Simulation summary

Crystal	Space group	System	Theory	Remark	Result
CuSbSn	P4/nmm	-	DFT-r2SCAN	-	Drude plasma energy (mean over directions) 6.048 eV; Drude plasma energy (in the basal plane) 6.360 eV; Drude plasma energy (along c) 5.369 eV; resistivity times mean free path, ρλ (mean over directions) 13.88 10⁻¹⁶ Ω m²; resistivity times mean free path, ρλ (in the basal plane) 12.85 10⁻¹⁶ Ω m²; resistivity times mean free path, ρλ (along c) 16.56 10⁻¹⁶ Ω m²
CdY3C (cadmium yttrium carbide)	Pm-3m	fixed MgY3C cell	DFT-r2SCAN	-	Drude plasma energy (mean over directions) 2.134 eV; resistivity times mean free path, ρλ (mean over directions) 18.38 10⁻¹⁶ Ω m²
RuNiAgAl2	I4mm	-	DFT-r2SCAN	-	Drude plasma energy (mean over directions) 4.988 eV; Drude plasma energy (in the basal plane) 5.151 eV; Drude plasma energy (along c) 4.644 eV; resistivity times mean free path, ρλ (mean over directions) 12.17 10⁻¹⁶ Ω m²; resistivity times mean free path, ρλ (in the basal plane) 10.86 10⁻¹⁶ Ω m²; resistivity times mean free path, ρλ (along c) 16.06 10⁻¹⁶ Ω m²
In3NAsSb	P3m1	+0.5% [1-100] uniaxial strain	DFT-PBEsol	doubtful	Drude plasma energy (mean over directions) 2.093 eV
La3GaO (lanthanum gallium oxide)	Pm-3m	-	DFT-PBEsol	-	Drude plasma energy (mean over directions) 4.180 eV; resistivity times mean free path, ρλ (mean over directions) 15.64 10⁻¹⁶ Ω m²; Poisson's ratio (Hill average) 0.284; longitudinal speed of sound in a polycrystal 4.252 km/s; transverse speed of sound in a polycrystal 2.333 km/s; elastic Debye temperature 268.1 K
CoAsTe	Pmn2_1	-	DFT-r2SCAN	doubtful: two programs disagree under PBEsol	Drude plasma energy (mean over directions) 1.672 eV
TiPtCu4 intermetallic	F-43m	-	DFT-r2SCAN	doubtful: two programs disagree under PBEsol	Drude plasma energy (mean over directions) 2.151 eV; resistivity times mean free path, ρλ (mean over directions) 39.30 10⁻¹⁶ Ω m²
BaSi2 (barium silicide)	I4_1/amd	-	DFT-PBEsol	doubtful	Drude plasma energy (mean over directions) 2.948 eV; Drude plasma energy (in the basal plane) 3.150 eV; Drude plasma energy (along c) 2.494 eV
Pt2Au	Fd-3m	-	DFT-PBEsol	-	Drude plasma energy (mean over directions) 5.468 eV; resistivity times mean free path, ρλ (mean over directions) 11.00 10⁻¹⁶ Ω m²
SrIr3Ga2	P6/mmm	-	DFT-r2SCAN	-	Drude plasma energy (mean over directions) 5.688 eV; Drude plasma energy (in the basal plane) 4.014 eV; Drude plasma energy (along c) 8.052 eV; resistivity times mean free path, ρλ (mean over directions) 11.12 10⁻¹⁶ Ω m²; resistivity times mean free path, ρλ (in the basal plane) 16.02 10⁻¹⁶ Ω m²; resistivity times mean free path, ρλ (along c) 6.901 10⁻¹⁶ Ω m²
Ru2Ni intermetallic	C2/c	-	DFT-PBEsol	doubtful	Drude plasma energy (mean over directions) 3.897 eV
ordered CuIn0.5Ga0.5	P4/mmm	-	DFT-PBEsol	-	Drude plasma energy (mean over directions) 8.128 eV; Drude plasma energy (in the basal plane) 8.693 eV; Drude plasma energy (along c) 6.858 eV; resistivity times mean free path, ρλ (mean over directions) 8.251 10⁻¹⁶ Ω m²; resistivity times mean free path, ρλ (in the basal plane) 7.519 10⁻¹⁶ Ω m²; resistivity times mean free path, ρλ (along c) 10.24 10⁻¹⁶ Ω m²